DFT results

Formula; Space group; Case; Method; Remark; Result
monoclinic CsBaSb₄; Pm; neutral Cs antisite on the Ba site (CsBa), supercell size: 36 atoms; DFT (PBE); -; "mean outward shift of the defect site's first shell of neighbours 0.117 Å; largest shift of a host atom 0.288 Å"
SnGeSiN4; -; (100) film, about 14 Å thick (on the ordered crystal's own axes), with Zr for the outermost Sn; r2SCAN meta-GGA; -; work function 4.04 eV
orthorhombic GeSiO₄; Cmmm; -; DFT (PBEsol); -; "theoretical widest gap near the Fermi level 3.049 eV; theoretical gap between filled and empty levels 3.049 eV"
orthorhombic Zn₄SeTe₃; Amm2; neutral Te antisite on the Se site (TeSe), 32-atom cell, μ_i = μ_i(pure element); r2SCAN meta-GGA; -; defect formation energy 0.39 eV
L12 Fe₃Pt (111); Pm-3m; 4.2 Å slab; MACE-MPA-0 (machine-learned potential); -; surface energy 1.79 J/m²
orthorhombic Mg₂SnS₃ (010); Immm; 8.2 Å slab; DFT (PBEsol); -; "mean distance to the nearest neighbour 2.611 Å; distance between the film's outermost nuclei 5.764 Å; shortest distance between two atoms 2.521 Å"
monoclinic Cd₂Zn₂Se₃Te (010); Cm; 6.3 Å slab; PBE+D3; doubtful: it includes the strain energy of another functional's geometry; surface energy 0.39 J/m²
orthorhombic BaSrRu₂O₆; Imm2; N atom occupying an O lattice site (NO) (site 2 of 3), N doping level: 16.7%; DFT (PBE); doubtful; largest spin moment on one atom 0.072 μB